Simulation summary

When an O atom (bonded to 1 In and 2 Ga; 3.79 Å from the defect) at interstitial H (charge -1; as a hydroxyl; nearest metals Ga at 2.4 Å, Zn at 2.5 Å, In at 3.1 Å, Ga at 3.4 Å and Zn at 3.6 Å) in reduced-density amorphous InGaZnO$_{4}$ (ρ = 5.53 g cm⁻³) is calculated with DFT-r2SCAN (remark: not checked against measurements; a learned potential made the glass; metals trap two of the electrons, and in HSE06 such forms are almost never as stable as charge +1; includes a lasting rearrangement of the glass; without the cell's charged background, about 0.2 eV higher per unit of positive charge; with the core hole its sign may differ), the O 1s binding energy shift without final-state effects, relative to the O average in the defect-free film is 0.08 eV and the O 1s binding energy shift in the initial-state approximation, relative to the same atom without the defect is 0.01 eV.

We ran DFT-r2SCAN on an O atom (bonded to 3 Ga; 2.74 Å from the defect) at an O vacancy holding one H (charge -1; as H on metal; the missing O was bonded to 4 Ga; nearest metals Ga at 1.2 Å, Ga at 1.5 Å, Ga at 3.2 Å, Ga at 3.4 Å and Ga at 3.4 Å) in amorphous-phase Ga$_{2}$O$_{3}$ (remark: not checked against measurements; a learned potential made the glass; metals trap two of the electrons, and in HSE06 such forms are almost never as stable as charge +1; without the cell's charged background, about 0.2 eV higher per unit of positive charge; with the core hole its sign may differ) and found that its O 1s binding energy shift without final-state effects, relative to the O average in the defect-free film is 0.38 eV and its O 1s binding energy shift in the initial-state approximation, relative to the same atom without the defect is 0.39 eV.

When an O atom (bonded to 1 Ga and 3 Zn; 3.19 Å from the defect) at an O vacancy holding one H (charge -1; as H on metal; the missing O was bonded to 1 Ga and 2 Zn; nearest metals Zn at 2.0 Å, Zn at 2.0 Å, Ga at 2.1 Å, In at 2.6 Å and Ga at 3.3 Å) in In-Ga-Zn oxide (amorphous, 5:1:3 metal atomic ratio) is calculated with DFT-r2SCAN (remark: not checked against measurements; a learned potential made the glass; metals trap two of the electrons, and in HSE06 such forms are almost never as stable as charge +1; without the cell's charged background, about 0.2 eV higher per unit of positive charge; with the core hole its sign may differ), the O 1s binding energy shift without final-state effects, relative to the O average in the defect-free film is 0.68 eV and the O 1s binding energy shift in the initial-state approximation, relative to the same atom without the defect is 0.11 eV.

We ran DFT-r2SCAN on an O atom (neighbours Ga at 1.86 Å (which has 4 O), In at 2.05 Å (5 O), In at 2.28 Å (6 O), In at 2.57 Å (6 O); 2.08 Å from the defect) at an O vacancy (charge +2; the missing O was bonded to 2 In and 1 Ga; nearest metals In at 2.0 Å, In at 2.2 Å, Ga at 2.3 Å, In at 3.6 Å and Zn at 3.8 Å) in amorphous In-Ga-Zn oxide (In:Ga:Zn = 10:1:1) (remark: not checked against measurements; a learned potential made the glass; includes a lasting rearrangement of the glass; without the cell's charged background, about 0.2 eV higher per unit of positive charge; with the core hole its sign may differ) and found that its O 1s binding energy shift without final-state effects, relative to the O average in the defect-free film is 0.49 eV and its O 1s binding energy shift in the initial-state approximation, relative to the same atom without the defect is 0.76 eV.

When an O atom (bonded to 2 In and 1 Zn; to 2 In and 2 Zn without the defect; 3.75 Å from the defect) at an O vacancy holding one H (charge +1; as H on metal; the missing O was bonded to 2 In and 2 Zn; nearest metals Zn at 2.0 Å, In at 2.2 Å, Zn at 2.2 Å, In at 2.3 Å and Ga at 3.7 Å) in In-Ga-Zn oxide (amorphous, 5:1:6 metal atomic ratio) is calculated with DFT-r2SCAN (remark: not checked against measurements; a learned potential made the glass; without the cell's charged background, about 0.2 eV higher per unit of positive charge; with the core hole its sign may differ), the O 1s binding energy shift without final-state effects, relative to the O average in the defect-free film is -0.04 eV and the O 1s binding energy shift in the initial-state approximation, relative to the same atom without the defect is 0.11 eV.

We ran DFT-r2SCAN on an O atom (neighbours Ga at 1.84 Å (which has 5 O), In at 2.07 Å (4 O), In at 2.15 Å (6 O); 3.86 Å from the defect) at interstitial H (charge -1; as H on metal; nearest metals Zn at 1.7 Å, In at 1.9 Å, In at 2.8 Å, Zn at 3.0 Å and Zn at 3.2 Å) in In-Ga-Zn oxide (amorphous, 3:1:2 metal atomic ratio) (remark: not checked against measurements; a learned potential made the glass; usually not the lowest form at this charge; includes a lasting rearrangement of the glass; without the cell's charged background, about 0.2 eV higher per unit of positive charge; with the core hole its sign may differ) and found that its O 1s binding energy shift without final-state effects, relative to the O average in the defect-free film is -0.23 eV and its O 1s binding energy shift in the initial-state approximation, relative to the same atom without the defect is 0.25 eV.

We ran DFT-r2SCAN on an O atom (bonded to 1 In and 2 Zn; 3.26 Å from the defect) at an O vacancy (charge 0; the missing O was bonded to 1 In and 3 Zn; nearest metals Zn at 1.7 Å, Zn at 1.9 Å, In at 2.2 Å, Zn at 2.4 Å and Zn at 3.1 Å) in a-In-Zn-O (cation ratio In:Zn = 1:3) (remark: not checked against measurements; a learned potential made the glass; it may ionize in a larger cell; with the core hole its sign may differ) and found that its O 1s binding energy shift without final-state effects, relative to the O average in the defect-free film is -0.50 eV and its O 1s binding energy shift in the initial-state approximation, relative to the same atom without the defect is 0.00 eV.

When an O atom (bonded to 2 In and 2 Zn; 2.78 Å from the defect) at interstitial H (charge -1; as a hydroxyl; nearest metals Zn at 2.2 Å, In at 2.6 Å, Zn at 2.9 Å, In at 3.1 Å and In at 3.1 Å) in a-In-Zn-O (cation ratio In:Zn = 2:1) is calculated with DFT-r2SCAN (remark: not checked against measurements; a learned potential made the glass; the structure isn't a minimum in HSE06; it may ionize in a larger cell; metals trap two of the electrons, and in HSE06 such forms are almost never as stable as charge +1; includes a lasting rearrangement of the glass; without the cell's charged background, about 0.2 eV higher per unit of positive charge; with the core hole its sign may differ), the O 1s binding energy shift without final-state effects, relative to the O average in the defect-free film is -0.01 eV and the O 1s binding energy shift in the initial-state approximation, relative to the same atom without the defect is 0.04 eV.